HfZr3S8 in I-42m, #121, at 1.5 GPa by HSE06@PBE → theoretical direct band gap 2.129 eV